First-principles data

With r²SCAN, we obtain for Mg4Sn3GeAs8 in P1 (-1% uniaxial strain along [001]) a hole effective mass (harmonic mean over directions) of 0.258 m_e, a strain-induced change in total energy of 0.594 meV per atom and a uniaxial stress σ (positive in tension) of -0.681 GPa. Calculations on Mg3Hg2SeTe4 in R3m (-2% biaxial strain in the (0001) plane) with PBEsol yield a hole effective mass (harmonic mean over directions) of 0.156 m_e, a strain-induced change in total energy of 5.966 meV per atom and an avg. in-plane stress (+ = tension) of -1.476 GPa. Calculations on chalcopyrite ZnSiP2 ((001) biaxial strain, ε = -1.6%) with TASK yield a hole effective mass (harmonic mean over directions) of 0.300 m_e. Experimentally, unstrained ZnSiP2 (I-42d) has a hole mass of 0.4 m_e. Calculations on Ti3Pt3GeSi2 in Imm2 with LDA yield a hole effective mass (harmonic mean over directions) of 0.728 m_e. With r²SCAN+D3(BJ), we obtain for C2H5O3Re in P2_1/c (remark: doubtful) a hole effective mass (harmonic mean over directions) of 5.058 m_e. Calculations on delafossite CuGaO2 in R-3m (+2.25% shear strain between [1-100] and [0001]) with SOGGA11 (remark: doubtful) yield a hole effective mass (harmonic mean over directions) of 1.016 m_e. Calculations on Sr4SeTe3 in Cmmm (+2.4% strain applied along the [100] axis) with PBEsol+D3 yield a hole effective mass (harmonic mean over directions) of 0.369 m_e. With rVV10, we obtain for C8H32N4O16P4 in I-4 (under 2 GPa pressure) (remark: doubtful) a hole effective mass (harmonic mean over directions) of 7.092 m_e. Calculations on GaAl5P5As in P3m1 ((0001) biaxial strain, ε = -2.4%) with PBEsol yield a hole effective mass (harmonic mean over directions) of 0.364 m_e, a strain-induced change in total energy of 14.39 meV per atom and an avg. in-plane stress (+ = tension) of -4.707 GPa. Calculations on 1T-HfS2 with LDA yield a hole effective mass (harmonic mean over directions) of 0.719 m_e. Calculations on C2H8NO2P in P2_1/c with LDA yield a hole effective mass (harmonic mean over directions) of 1.965 m_e. With EV93, we obtain for LiAlSnSe4 in I-4 a hole effective mass (harmonic mean over directions) of 0.606 m_e and a median optical transition energy of 5.623 eV.